Simulation summary

Formula	Case	Method	Remark	Result
the gas-phase reaction Hf(CH3O)(MeCp)2(CH3) + cyclo[OSiH2OSiH2] → Hf(OSiH2OSiH2CH3)(CH3O)(MeCp)2	second reactant: a molecular model of a siloxane ring of two Si; surface modeled: silica	PW6B95-D3(BJ)//ωB97X-D3(BJ)	not checked against measurements	heat of reaction ΔH at 298 K -213.1 kJ/mol
gas-phase reaction TeH(tBu) → TeH2 + Me2C=CH2	-	ωB97M(2)//PBE0-D3(BJ)	not checked against measurements	heat of reaction at 298 K (ΔH, negative if exothermic) 83.3 kJ/mol
gas-phase reaction Si(NMe2)3(StBu) → Si(NMe2)3(SH) + Me2C=CH2	-	CCSD(T)//PBE0-D3(BJ)	not checked against measurements	heat of reaction at 298 K (ΔH, negative if exothermic) 66.8 kJ/mol
the gas-phase reaction GaH2(tBu) → GaH + isobutane	-	r²SCAN-D4//PBE0-D3(BJ)	not checked against measurements	heat of reaction at 298 K (ΔH, negative if exothermic) 46.7 kJ/mol
gas-phase reaction BH2(CF3) → BH + CHF3	-	CCSD(T)//PBE0-D3(BJ)	not checked against measurements	heat of reaction at 298 K (ΔH, negative if exothermic) 313.9 kJ/mol
gas-phase reaction HfCl4 + NH3 → HfCl3(NH2) + HCl	-	ωB97M-V//PBE0-D3(BJ)	not checked against measurements	heat of reaction at 298 K (ΔH, negative if exothermic) 73.3 kJ/mol; reaction Gibbs free energy at 298 K and 1 bar 65 kJ/mol; reaction Gibbs free energy at 500 K and 1 bar 59 kJ/mol; reaction Gibbs free energy at 700 K and 1 bar 52 kJ/mol
gas-phase reaction CHCCHCHCCH → CHCCHCHCC + H	-	r²SCAN+rVV10//PBE0-D3(BJ)	not checked against measurements	ΔH_rxn at 298 K 508.8 kJ/mol
gas-phase reaction MoO2Br2 + Si(OCH3)(OSiH3)3 → MoO2(OSi(OSiH3)3)Br + CH3Br	second reactant: a molecular model of a methoxy group; surface modeled: silica	PBE0-D3(BJ)//ωB97X-D3(BJ)	not checked against measurements	heat of reaction ΔH at 298 K -25.3 kJ/mol